Simulation summary

Hf(MeCp)2Me(OMe) adsorbed on dried amorphous SiO2, with strained, exposed Si and 1.4 free OH per nm², associative (non-dissociative) adsorption at 0.69 nm⁻²; rev-vdW-DF2//r2SCAN+rVV10 (remark: the same calculation in r2SCAN+rVV10 missed its lab check; one small patch, and a learned potential made the glass; the surface is metastable, as it has a lower form); E$_{ad}$ (negative values indicate attraction to the surface): -1.83 eV
Ti(NMe2)4 adsorbed on a free monolayer of MoS2, coverage 0.72 per nm², intact; r2SCAN+rVV10 (remark: not checked against measurements); E$_{ad}$ (negative values indicate attraction to the surface): -0.69 eV
RuCp2 adsorbed on β-Si3N4(0001) with 6.0 OH and 6.0 NH per nm², associative (non-dissociative) adsorption at 0.67 nm⁻²; rev-vdW-DF2//r2SCAN+rVV10 (remark: not checked against measurements; the surface is metastable, as it has a lower form); E$_{ad}$ (negative values indicate attraction to the surface): -0.53 eV
Mo(N(CH3)2)4 adsorbed on Mo(110) precovered with 11.4 H per nm², supercell area of 1.75 nm²; optB88-vdW//rev-vdW-DF2 (remark: the same calculation in rev-vdW-DF2 missed its lab check on clean surfaces); adsorption energy, with more negative values meaning stronger binding: -2.95 eV
HfCl$_4$/TiO$_2$-terminated tetragonal SrTiO$_3$(001) (clean), associative (non-dissociative) adsorption at 0.83 nm⁻²; HSE06-D3//r2SCAN+rVV10 (remark: not checked against measurements; the real surface's reconstruction is left out); E$_{ad}$ (negative values indicate attraction to the surface): -5.79 eV
HNMe2 adsorbed on Si(100)-(2×1), with one OH and one H on each dimer, and every OH on the same side of the row, coverage 0.85 per nm², intact; r2SCAN+rVV10 (remark: not checked against measurements); E$_{ad}$ (negative values indicate attraction to the surface): -0.84 eV
InI3 adsorbed on hydroxylated α-Al2O3(0001), with 15.3 bridging OH per nm², coverage 0.73 per nm², intact; RPBE-D3//r2SCAN+rVV10 (remark: not checked against measurements; counts from the monomer, though the vapour can be largely dimers); E$_{ad}$ (negative values indicate attraction to the surface): -2.00 eV
Al(acac)Cl2 adsorbed on Al/Ni-terminated NiAl(110), acac: acetylacetonate; rev-vdW-DF2 (remark: this method missed its lab check); adsorption energy, with more negative values meaning stronger binding: -1.05 eV; ΔE$_f$ (vs. Al(s), CH$_4$(g), H$_2$O(g), HCl(g), H$_2$(g)): 0.05 eV
EtSH adsorbed on fluorinated monoclinic HfO2(001), with 7.6 bridging F per nm², coverage 0.95 per nm², intact; RPA+rSE@PBEsol//r2SCAN+rVV10 (remark: not checked against measurements; one of several forms of this termination; the surface is metastable, as it has a lower form); E$_{ad}$ (negative values indicate attraction to the surface): -1.19 eV
phenol adsorbed on Ir(111), with a quarter layer of O in fcc hollows (2×2), coverage 0.98 per nm², intact; rev-vdW-DF2 (remark: not checked against measurements; a bond of the surface opens); E$_{ad}$ (negative values indicate attraction to the surface): -1.71 eV
C$_2$H$_4$* on Si-terminated CoSi$_2$(111); r2SCAN+rVV10//rev-vdW-DF2 (remark: the same calculation in rev-vdW-DF2 missed its lab check); adsorption energy, with more negative values meaning stronger binding: -1.09 eV; formation energy with CH$_4$(g) and H$_2$(g) as reference states: 1.53 eV
SiH4 adsorbed on bare NiSi(010), in the setting Pnma, whose b is the shortest axis, coverage 0.89 per nm², intact; RPA@PBEsol//r2SCAN+rVV10 (remark: not checked against measurements; the thin slab distorts; the surface is metastable, as it has a lower form; at best metastable, as a reacted form is lower in r2SCAN+rVV10); E$_{ad}$ (negative values indicate attraction to the surface): -0.46 eV
MgCp2 adsorbed on bare anatase TiO2(101), associative (non-dissociative) adsorption at 0.86 nm⁻²; HSE06-D3//r2SCAN+rVV10 (remark: not checked against measurements; partly dissociated, with a bond stretched by over 18%); E$_{ad}$ (negative values indicate attraction to the surface): -1.48 eV
SiCl$_4$ adsorbate on a substrate-free WS$_2$ monolayer, associative (non-dissociative) adsorption at 0.72 nm⁻²; ωB97M-V//r2SCAN+rVV10 (remark: not checked against measurements); E$_{ad}$ (negative values indicate attraction to the surface): -0.48 eV
Si(OEt)4 adsorbed on hydroxylated wurtzite ZnO(10-10), with 3.0 terminal OH, 3.0 bridging OH and 3.0 H2O per nm², coverage 0.75 per nm², intact; RPBE-D3//r2SCAN+rVV10 (remark: not checked against measurements); E$_{ad}$ (negative values indicate attraction to the surface): -0.95 eV
CH$_3$F on NH-terminated TiN(111), with 1 ML NH in the next-layer N sites, associative (non-dissociative) adsorption at 1.08 nm⁻²; rev-vdW-DF2 (remark: not checked against measurements; an idealized termination); E$_{ad}$ (negative values indicate attraction to the surface): -0.17 eV